Calculated properties

Task: estimate the SevenNet-0 (machine-learned potential) result for RuAu3 [P-6m2].
Answer: ΔEf 0.28 eV per atom

Q: What does BEEF-vdW give for Al3B2As5 [Imm2]?
A: The ΔEf is -0.14 eV per atom.

Q: What does r²SCAN+D3(BJ) give for Ga2GeO5 [Cmcm] (remark: doubtful: it includes the strain energy of another functional's geometry)?
A: The ΔEf is -1.97 eV per atom.

Q: What does DFT (PBEsol) give for Mg2SnO4 [Imma]?
A: The ΔEf is -2.26 eV per atom.

Task: estimate the optB86b-vdW result for WPt3 [Pmmm] (remark: doubtful: it includes the strain energy of another functional's geometry).
Answer: ΔEf -0.24 eV per atom

Q: What does DFT (PBEsol) give for AgCu3Ga2 [P3m1]?
A: The ΔEf is 0.02 eV per atom.

Q: What does r2SCAN meta-GGA give for Ga3B2Bi5 [I-4m2]?
A: The ΔEf is 0.41 eV per atom.

Q: What does AM05 give for Ga4As3Bi [Amm2]?
A: The ΔEf is -0.18 eV per atom.

Q: What does HSE06 hybrid DFT give for MgCd2HgO4 [R3m] (remark: doubtful: it includes the strain energy of another functional's geometry)?
A: The ΔEf is -1.17 eV per atom.

Q: What does r²SCAN+rVV10 give for Co2CrS4 [P-42m] (remark: doubtful)?
A: The ΔEf is -0.56 eV per atom.

Task: estimate the HSE06 hybrid DFT result for Mg2Pt4Pd2B [I4/mmm] (remark: doubtful: it includes the strain energy of another functional's geometry).
Answer: ΔEf -0.80 eV per atom

Q: What does RPA@r²SCAN give for RhPtGe [F-43m]?
A: The ΔEf is -0.44 eV per atom.

Task: estimate the HSE06 hybrid DFT result for BaCuGe3 [I4mm] (remark: doubtful: it includes the strain energy of another functional's geometry).
Answer: ΔEf -0.35 eV per atom

Q: What does DFT (PBEsol) give for PbSiN2 [I-42d]?
A: The ΔEf is -0.42 eV per atom.

Q: What does DFT (PBEsol) give for MgBe2Se3 [Cc]?
A: The ΔEf is -0.90 eV per atom.

Q: What does HSE06 hybrid DFT give for SrBe2PAs [I4mm]?
A: The ΔEf is -0.75 eV per atom.

Task: estimate the r2SCAN meta-GGA result for Nb6CN5 [P-6m2].
Answer: ΔEf -1.17 eV per atom

Q: What does HSE06 hybrid DFT give for Nb2Ti2GeSi [P4mm]?
A: The ΔEf is -0.64 eV per atom.

Q: What does DFT (PBEsol) give for AgCu2 [I4/mcm]?
A: The ΔEf is 0.42 eV per atom.

Task: estimate the r2SCAN meta-GGA result for CuSi [Pm-3m].
Answer: ΔEf 0.43 eV per atom

Q: What does DFT-LDA give for Cs3NbSe3Te [R3m]?
A: The ΔEf is -1.05 eV per atom.

Q: What does r2SCAN meta-GGA give for MgHg3SeTe3 [R3m]?
A: The ΔEf is -0.43 eV per atom.

Q: What does DFT (PBEsol) give for CoPtSe4 [P2/m] (remark: doubtful: it includes the strain energy of another functional's geometry)?
A: The ΔEf is -0.34 eV per atom.

Q: What does PET-OMat-S+D3(BJ) (machine-learned potential) give for Na2LiAg3C6 [R32]?
A: The ΔEf is 0.47 eV per atom.

Task: estimate the HSE06 hybrid DFT result for ordered Mg0.8Hg0.2O [C2/m] (remark: doubtful: it includes the strain energy of another functional's geometry).
Answer: ΔEf -2.20 eV per atom

Task: estimate the AM05 result for ordered In0.8Al0.2Sb [R3m].
Answer: ΔEf -0.08 eV per atom

Q: What does DFT (PBEsol) give for Al2InSe2S2 [Cm]?
A: The ΔEf is -0.71 eV per atom.

Task: estimate the RPA@r²SCAN result for IrCuAl2 [Fm-3m].
Answer: ΔEf -0.59 eV per atom

Q: What does r2SCAN meta-GGA give for BaPdZnIn [R3m]?
A: The ΔEf is -0.53 eV per atom.

Q: What does PET-OMAD-S (machine-learned potential) give for SrScRu2Ge2 [P4mm]?
A: The ΔEf is -0.56 eV per atom.

Q: What does DFT (PBEsol) give for Ti2SnN [R3m]?
A: The ΔEf is -1.21 eV per atom.

Q: What does r2SCAN meta-GGA give for BaAuZnIn [R3m]?
A: The ΔEf is -0.50 eV per atom.